Computed values

When Ir2 Nb1 O8 Ru1 (Cmm2, No. 35) (ε_[001] = +1.6%, uniaxial) is calculated with vdW-DF-cx, the density of states within about 0.4 eV of the Fermi energy is 0.443 states/eV per atom and the largest on-site spin moment is 0.002 Bohr magnetons. When Mo1 Re1 S8 W2 (P-6m2, No. 187) (shear strain of +3% between the [1-100] and [11-20] directions) is calculated with GFN1-xTB (tight binding), the density of states within about 0.4 eV of the Fermi energy is 0.221 states/eV per atom, the strain energy Es is 2.198 meV/atom and the τ_shear is 1.398 GPa. We ran revPBE on ZnNi2O4 (Fd-3m) (spins ferromagnetic) and found that its density of states within about 0.4 eV of the Fermi energy is 0.512 states/eV per atom, its spin polarisation near the Fermi level is 92.25 % and its largest on-site spin moment is 0.813 Bohr magnetons. We ran PBEsol on PdCo11 (Pmm2) (at 10 GPa) and found that its density of states within about 0.4 eV of the Fermi energy is 0.971 states/eV per atom, its spin polarisation near the Fermi level is -42.70 % and its largest on-site spin moment is 1.612 Bohr magnetons. When Cd1 Cu2 Ge3 O6 (P4mm, No. 99) is calculated with LDA, the density of states within about 0.4 eV of the Fermi energy is 0.214 states/eV per atom. When Nb4 S3 Se4 Te1 (P3m1, No. 156) (at the lattice parameters of Mo4S3Se4Te) is calculated with LDA (remark: doubtful), the density of states within about 0.4 eV of the Fermi energy is 0.792 states/eV per atom. We ran PBE on C2 Hf1 Ta1 (Pm, No. 6) (shear strain of +3% between the [001] and [010] directions) and found that its density of states within about 0.4 eV of the Fermi energy is 0.254 states/eV per atom, its strain energy Es is 7.745 meV/atom and its τ_shear is 6.936 GPa. We ran PBE on Hf1 Nb2 O8 Zr1 (Pmm2, No. 25) (at 7.5 GPa) (remark: doubtful) and found that its density of states within about 0.4 eV of the Fermi energy is 0.522 states/eV per atom. We ran PBEsol on C3 Hf8 N3 (C2/m, No. 12) ((001) biaxial strain, ε = -2%) and found that its density of states within about 0.4 eV of the Fermi energy is 0.424 states/eV per atom, its strain energy Es is 14.96 meV/atom and its mean in-plane stress σ∥ (positive = tensile) is -9.307 GPa. We ran PBEsol on titanium nitride (TiN) (P6_3/mmc, No. 194) and found that its density of states within about 0.4 eV of the Fermi energy is 0.450 states/eV per atom. We ran LDA on La1 Na1 O4 V1 (I4mm, No. 107) (in the ferromagnetic phase) (remark: doubtful) and found that its density of states within about 0.4 eV of the Fermi energy is 0.389 states/eV per atom and its spin polarisation near the Fermi level is 61.36 %. We ran PBE on C4 Si3 Ta1 (P3m1, No. 156) (ε_[11-20] = +1.5%, uniaxial) and found that its density of states within about 0.4 eV of the Fermi energy is 0.155 states/eV per atom, its strain energy Es is 2.881 meV/atom and its uniaxial stress (+ tensile, − compressive) is 5.448 GPa.